## PaReN3 (space group Pnma)
DFT-r2SCAN results
formation enthalpy: -1.05 eV atom⁻¹

## AgCuRhTiO4 (space group Pm)
r2SCAN+U results
formation enthalpy: -1.60 eV atom⁻¹

## NiPd3 (space group P6_3/mmc)
DFT-r2SCAN results
ρ_calc: 11.06 g/cc
E_hull (compound itself excluded from the hull): 59 meV per atom
atomization energy per atom: 4.20 eV atom⁻¹
density of states at the Fermi level: 0.83 per eV per atom

## ZrGaSi (space group Cmcm)
DFT-r2SCAN results
V/N: 17.4 Å³/atom

## LiMo2AsS3 (space group Pm)
r2SCAN+rVV10 results
magnetization M: 0.00 Bohr magnetons per atom

## MnNi4Be2Ga (space group P4/mmm)
DFT-r2SCAN results
shear modulus: 47 GPa
elastic modulus: 130 GPa

## MnHf2TaN5 (space group P1)
DFT-r2SCAN results
maximum atomic magnetic moment μ_max: 3.70 μ_B
magnetisation μ_0M: 0.00 T
energetic preference for ferromagnetism over the lowest-lying alternative ordering: -122 meV per magnetic atom

## SrCu3O4 (space group Cmmm)
r2SCAN+U results
shear modulus: 46 GPa
elastic modulus: 120 GPa

## Ti3O5 (space group Cm)
r2SCAN+U results
ρ_calc: 3.92 g/cc
E_hull (compound itself excluded from the hull): -8 meV per atom
observed: Ti3O5 (monoclinic, C2/m): density = 4.24 g/cm³ (theoretical density)

## VMn2Co3B3 (space group Pmma)
DFT-r2SCAN results
B_0: 243 GPa

## Ca2CuO3 (space group Immm)
DFT-r2SCAN results
magnetization M: 0.00 Bohr magnetons per atom

## Cd2Ga3P3Se2 (space group Pca21)
r2SCAN+rVV10 results
ρ_calc: 4.97 g/cc
E_hull (compound itself excluded from the hull): 42 meV per atom
atomization energy per atom: 3.34 eV atom⁻¹

## Te2S4 (space group Cmc2_1)
rev-vdW-DF2 results
formation enthalpy: 0.04 eV atom⁻¹

## BaV3NS4 (space group Pmmn), no spin
DFT-r2SCAN results
ρ_calc: 4.48 g/cc
atomization energy per atom: 4.95 eV atom⁻¹
density of states at the Fermi level: 0.803 per eV per atom

## Cr2Mn2Ir3Pt (001) surface (space group P-4m2)
DFT-r2SCAN results
surface energy: 2.43 J/m²

## AgCuCdGeSe4 (space group I-4)
DD-r2SCANH with spin-orbit coupling results
energy by which the lowest direct gap exceeds the band gap with the DD-r2SCANH functional: 0.00 eV